Calculated properties

Q: What does r²SCAN+rVV10 give for the band of the bend of OH bonded to Si (mixed with the motion of the slab's own bonds; Si-O stretch of OH bonded to Si; 2 modes per cell) at the reacting site before the step O-H* + Hf(MeCp)2Me(OMe) → O-Hf(MeCp)2(OMe)* + CH4 on Q³ α-cristobalite SiO2(101) surface (4.9 SiOH nm⁻²) (1.6 nm² cell) (remark: such values missed their lab check in r2SCAN+rVV10)?
A: The harmonic wavenumber of the band's lowest mode is 957 cm-1 and the harmonic wavenumber of the band's highest mode is 983 cm-1.

Task: estimate the r²SCAN+rVV10 result for the band of the skeletal bend at N bonded to two C and Hf (mixed with the skeletal bend at Hf bonded to five C, two N and Si; motion of the slab's own bonds; 2 modes per cell) at the reacting site after the step Si-H* + HfCp(NMe2)3 → Si-Hf(C5H5)(NMe2)2* + HNMe2 on Si(100)-(2×1), with one H on each dimer atom (1.2 nm² cell) (remark: the product may have lower forms; less sure, as it couples to atoms that were held).
Answer: harmonic wavenumber of the band's lowest mode 312 cm-1 and harmonic wavenumber of the band's highest mode 341 cm-1